First-principles data

Calculations on PbGe$_7$ (#121) with DFT (PBEsol) yield a formation enthalpy of 0.1 eV per atom.

With r2SCAN+D4, we obtain for Cd$_2$HgS$_3$ (#186) a formation enthalpy of -0.7 eV per atom.

Calculations on Ba$_2$Y$_2$O$_5$ (#12) ([100] axis strained uniaxially by -1.5%) with MACE-MPA-0 (machine-learned potential) yield a cell volume per atom of 18 Å^3/atom.

Calculations on AlBN$_2$ (#156) (external pressure of 10 GPa) with DFT (PBEsol) yield a cell volume per atom of 8 Å^3/atom.

With PET-OMat-S (machine-learned potential), we obtain for LiGa$_3$As$_2$Te$_2$ (#115) a frequency of the lowest Γ-point optical mode (negative values denote imaginary frequencies) of 42.43 cm⁻¹.

Calculations on Y$_2$PtAu (#123) with PET-OMat-S (machine-learned potential) yield a compression modulus of 93 GPa.

With DFT-LDA, we obtain for ZrVCu$_2$Ge$_4$ (#99) a N(E) within ~0.2 eV of E$_F$ of 0.293 states/eV per atom.

With DFT (PBEsol), we obtain for TiVMoRuN2 (C2) (remark: doubtful: it relaxed to a cell whose proportions differ from the given one's by over 8%) a N(E) within ~0.4 eV of E$_F$ of 0.658 states/eV per atom, a Γ-point frequency of the computational cell's topmost phonon branch of 704.5 cm⁻¹ and a formation energy referenced to the Imm2 phases of Ti$_2$MoRuN$_2$ and V$_2$MoRuN$_2$ of -0.952 meV atom⁻¹.

With MS-PBEl, we obtain for ScAl4N5 (I-4m2) a hole eff. mass (directional harmonic avg.) of 1.326 m0.

Calculations on PbCd$_3$S$_4$ (#121) with r2SCAN meta-GGA yield a static k value of 10.

Calculations on InSnSb$_2$ (#65) (cell parameters taken from AuSnSb$_2$) with HSE06 hybrid DFT (remark: doubtful) yield an avg. Fermi velocity v$_F$ of 9.411 10⁵ m/s.

With PET-OMAD-S (machine-learned potential), we obtain for NaKPdH$_2$ (#107) a cell volume per atom of 18 Å^3/atom.